Calculated properties

When tetragonal strontium cobalt nickel phosphide (SrCoNiP2) in I-4m2, #119 is calculated with r2SCAN meta-GGA, the nearest neighbours (Co–P) is 2.23 Å, the nearest neighbours (Ni–P) is 2.23 Å and the nearest neighbours (Sr–P) is 3.19 Å.
We ran r2SCAN meta-GGA on orthorhombic cobalt nickel boride (CoNi2B) in Cmcm, #63 and found that its nearest neighbours (Ni–B) is 2.02 Å and its nearest neighbours (Co–B) is 2.07 Å.
When rhombohedral FrTl(SeO4)2 in R-3, #148 is calculated with r2SCAN meta-GGA, the nearest neighbours (Se–O) is 1.62 Å, the nearest neighbours (Tl–O) is 2.25 Å and the nearest neighbours (Fr–O) is 3.22 Å.
We ran r2SCAN meta-GGA on Nb3V in Fm-3m and found that its nearest neighbours (Nb–Nb) is 2.82 Å and its nearest neighbours (Nb–V) is 2.82 Å.
We ran r2SCAN meta-GGA on cubic intermetallic HfFeCoIn in F-43m, #216 and found that its nearest neighbours (Fe–In) is 2.72 Å, its nearest neighbours (Hf–Co) is 2.72 Å and its nearest neighbours (Hf–Fe) is 2.72 Å.
We ran r2SCAN meta-GGA on orthorhombic scandium platinum silicide (Sc2Pt4Si3) in Cmce, #64 and found that its nearest neighbours (Pt–Si) is 2.43 Å and its nearest neighbours (Sc–Pt) is 2.90 Å.
When monoclinic C16H19OP in Pc, #7 is calculated with r²SCAN+rVV10, the nearest neighbours (C–H) is 1.08 Å, the nearest neighbours (C–C) is 1.39 Å and the nearest neighbours (P–O) is 1.50 Å.
When Li2CuCl4 in C2/m is calculated with r2SCAN meta-GGA, the nearest neighbours (Cu–Cl) is 2.29 Å and the nearest neighbours (Li–Cl) is 2.49 Å.
We ran r²SCAN+rVV10 on monoclinic cesium actinium uranium sulfide (Cs2Ac2US6) in C2/m, #12 and found that its nearest neighbours (U–S) is 2.72 Å, its nearest neighbours (Ac–S) is 2.97 Å and its nearest neighbours (Cs–S) is 3.53 Å.
When monoclinic strontium gold scandium selenide (SrAuScSe3) in P2_1/m, #11 is calculated with r2SCAN meta-GGA, the nearest neighbours (Au–Se) is 2.63 Å, the nearest neighbours (Sc–Se) is 2.73 Å and the nearest neighbours (Sr–Se) is 3.09 Å.
We ran r2SCAN meta-GGA on Rb3Tb2YO6 in C2/m and found that its nearest neighbours (Y–O) is 2.31 Å, its nearest neighbours (Tb–O) is 2.33 Å and its nearest neighbours (Rb–O) is 2.92 Å.
We ran r²SCAN+U+rVV10 on LiMn2I6 in P-31m and found that its nearest neighbours (Mn–I) is 2.87 Å and its nearest neighbours (Li–I) is 2.93 Å.
When Ti5Nb2Pd in I4/mmm is calculated with r2SCAN meta-GGA, the nearest neighbours (Ti–Nb) is 2.79 Å, the nearest neighbours (Ti–Pd) is 2.79 Å and the nearest neighbours (Ti–Ti) is 2.79 Å.
We ran r2SCAN meta-GGA on rhombohedral intermetallic Mg16GaAl12 in R3m, #160 and found that its nearest neighbours (Al–Al) is 2.67 Å, its nearest neighbours (Mg–Al) is 2.86 Å, its nearest neighbours (Mg–Ga) is 2.86 Å and its nearest neighbours (Mg–Mg) is 3.00 Å.
When trigonal La3SbTe2 in P-3m1, #164 is calculated with r²SCAN+rVV10, the nearest neighbours (La–Sb) is 3.21 Å and the nearest neighbours (La–Te) is 3.24 Å.
When tetragonal hafnium nickel zinc antimonide (HfNi2ZnSb2) in I-42d, #122 is calculated with r2SCAN meta-GGA, the nearest neighbours (Hf–Ni) is 2.59 Å, the nearest neighbours (Ni–Sb) is 2.59 Å and the nearest neighbours (Ni–Zn) is 2.61 Å.
When monoclinic intermetallic Ca2NiSn2 in C2/m, #12 is calculated with r2SCAN meta-GGA, the nearest neighbours (Ni–Sn) is 2.56 Å and the nearest neighbours (Ca–Sn) is 3.16 Å.
We ran r²SCAN+rVV10 on Ag2Ga12Te19 in P1 and found that its nearest neighbours (Ga–Te) is 2.48 Å and its nearest neighbours (Ag–Te) is 2.84 Å.
We ran r2SCAN meta-GGA on monoclinic lanthanum iridium germanide (La4IrGe2) in C2/m, #12 and found that its nearest neighbours (Ge–Ge) is 2.66 Å and its nearest neighbours (La–Ir) is 2.75 Å.
We ran r²SCAN+rVV10 on monoclinic cesium scandium indium telluride (CsScInTe3) in P2_1/m, #11 and found that its nearest neighbours (In–Te) is 2.83 Å, its nearest neighbours (Sc–Te) is 2.90 Å and its nearest neighbours (Cs–Te) is 3.76 Å.
We ran r²SCAN+rVV10 on monoclinic Sr6BiSb2I3 in C2/m, #12 and found that its nearest neighbours (Sr–Sb) is 3.25 Å, its nearest neighbours (Sr–Bi) is 3.28 Å and its nearest neighbours (Sr–I) is 3.56 Å.
When monoclinic Li4AlAsO6 in C2, #5 is calculated with r2SCAN meta-GGA, the nearest neighbours (As–O) is 1.84 Å, the nearest neighbours (Al–O) is 1.90 Å and the nearest neighbours (Li–O) is 1.99 Å.
We ran r²SCAN+rVV10 on orthorhombic C12H8Cl2CoN4 in Fdd2, #43 and found that its nearest neighbours (C–H) is 1.08 Å, its nearest neighbours (C–N) is 1.16 Å, its nearest neighbours (C–C) is 1.38 Å, its nearest neighbours (Co–N) is 2.10 Å and its nearest neighbours (Co–Cl) is 2.43 Å.
We ran r2SCAN meta-GGA on Na3In2GaO6 in C2/m and found that its nearest neighbours (Ga–O) is 2.04 Å, its nearest neighbours (In–O) is 2.19 Å and its nearest neighbours (Na–O) is 2.36 Å.
We ran r2SCAN meta-GGA on orthorhombic strontium palladium silicide (Sr4Pd3Si) in Pmm2, #25 and found that its nearest neighbours (Pd–Si) is 2.42 Å, its nearest neighbours (Pd–Pd) is 2.75 Å, its nearest neighbours (Sr–Pd) is 3.09 Å and its nearest neighbours (Sr–Si) is 3.14 Å.
When hexagonal praseodymium nickel arsenide (Pr2Ni12As7) in P-6, #174 is calculated with r2SCAN meta-GGA, the nearest neighbours (Ni–As) is 2.24 Å and the nearest neighbours (Pr–As) is 3.03 Å.
When orthorhombic intermetallic Ti3VPd in Ima2, #46 is calculated with r2SCAN meta-GGA, the nearest neighbours (V–V) is 2.35 Å, the nearest neighbours (Ti–Pd) is 2.45 Å and the nearest neighbours (Ti–Ti) is 2.87 Å.
We ran r2SCAN meta-GGA on tetragonal intermetallic Fe2CuGa in I4/mmm, #139 and found that its nearest neighbours (Cu–Ga) is 2.51 Å and its nearest neighbours (Fe–Fe) is 2.51 Å.
When orthorhombic gadolinium titanium germanide (Gd2Ti3Ge4) in Pnma, #62 is calculated with r2SCAN meta-GGA, the nearest neighbours (Ti–Ge) is 2.60 Å, the nearest neighbours (Ge–Ge) is 2.69 Å and the nearest neighbours (Gd–Ge) is 2.88 Å.
When Ra2AgO3 in Immm is calculated with r2SCAN meta-GGA, the nearest neighbours (Ag–O) is 2.13 Å and the nearest neighbours (Ra–O) is 2.75 Å.
When monoclinic intermetallic Ca2Cu2Sn3 in C2/m, #12 is calculated with r2SCAN meta-GGA, the nearest neighbours (Cu–Sn) is 2.64 Å and the nearest neighbours (Ca–Cu) is 3.08 Å.
We ran r²SCAN+rVV10 on monoclinic bismuth antimonide (BiSb2) in C2/m, #12 and found that its nearest neighbours (Sb–Sb) is 2.83 Å and its nearest neighbours (Bi–Sb) is 2.96 Å.